Calculated properties

When ZrHf₃O₈ (space group I4̄2m) (under biaxial strain of -2% in the (001) plane) is calculated with LAK (remark: doubtful), the orientationally averaged effective hole mass (harmonic average) is 1.259 m₀.

When C₉H₁₁NS₃ (space group P1) is calculated with rVV10, the orientationally averaged effective hole mass (harmonic average) is 3.105 m₀, the modulus of rigidity (Hill average) is 3.53 GPa, the aggregate Young's modulus Y (VRH) is 9.69 GPa and the Hill-averaged Poisson ratio is 0.370.

We ran MGGAC on C₄Te₆ (space group P2₁/c) (remark: doubtful) and found that its orientationally averaged effective hole mass (harmonic average) is 1.408 m₀.

We ran DFT (LDA) on Zr₃Pb₄O₁₀ (space group I4/mmm) and found that its orientationally averaged effective hole mass (harmonic average) is 0.609 m₀.

When ZnLiNaO₂ (space group P3m1) (uniaxially strained by -1.2% along [0001]) is calculated with TASK, the orientationally averaged effective hole mass (harmonic average) is 1.435 m₀.

We ran DFT (r2SCAN) on Li₂NaCs₂Br₅ (space group P1) (uniaxially strained by +1.5% along [100]) (remark: doubtful: the cell's symmetry or starting geometry may have kept it from a lower structure) and found that its orientationally averaged effective hole mass (harmonic average) is 1.968 m₀.

We ran DFT (r2SCAN) on Al₂Li₂SeS₃ (space group Amm2) (P1-type order, 50% pairs of dissimilar atoms) (remark: doubtful) and found that its orientationally averaged effective hole mass (harmonic average) is 1.426 m₀.

When Nb₄Li₄SO₇ (space group Cm) (under biaxial strain of +1.5% in the (001) plane) is calculated with DFT (r2SCAN), the orientationally averaged effective hole mass (harmonic average) is 0.726 m₀, the strain energy is 4.114 meV atom⁻¹ and the average in-plane stress (σxx + σyy)/2 (tensile > 0) is 4.419 GPa.

When Sc₂S₃ (space group Fddd) (uniaxially strained by +0.8% along [001]) is calculated with DFT-PBEsol, the orientationally averaged effective hole mass (harmonic average) is 0.481 m₀, the strain energy is 0.437 meV atom⁻¹ and the uniaxial stress (tension positive) is 0.851 GPa.

When InAl₃P₄S₁₂Se₄ (space group P1) is calculated with DFT-PBEsol, the orientationally averaged effective hole mass (harmonic average) is 0.803 m₀ and the median of the optical transition energies is 5.406 eV.

We ran DFT-PBEsol on InGa2Al3As6 (space group P3m1) (+1.6% uniaxial strain along [11-20], other dimensions held) and found that its orientationally averaged effective hole mass (harmonic average) is 0.175 m₀, its strain energy is 2.176 meV atom⁻¹ and its uniaxial stress (tension positive) is 1.869 GPa.

We ran rev-vdW-DF2 on W₄Se₅Te₃ (space group Cm) (uniaxially strained by +3.6% along [010]) and found that its orientationally averaged effective hole mass (harmonic average) is 0.975 m₀, its strain energy is 12.64 meV atom⁻¹ and its uniaxial stress (tension positive) is 4.814 GPa.

When CdCr2SnO6 (space group R3) is calculated with WC (remark: doubtful), the orientationally averaged effective hole mass (harmonic average) is 3.106 m₀.

When Cs₃SO₄Br (space group P4̄3m) is calculated with PBEsol+D3 (remark: doubtful), the orientationally averaged effective hole mass (harmonic average) is 5.624 m₀.

When C₄H₂₀Cl₆Ir₂O₆ (space group P1̄) (uniaxially strained by -3% along [100]) is calculated with rVV10 (remark: doubtful), the orientationally averaged effective hole mass (harmonic average) is 7.502 m₀.

When Hg₄Se₃S (space group P1̄) is calculated with r2SCAN+D3(BJ), the orientationally averaged effective hole mass (harmonic average) is 0.693 m₀, the median of the optical transition energies is 4.368 eV and the energy per atom referenced to the Pm atomic arrangement is -0.404 meV atom⁻¹.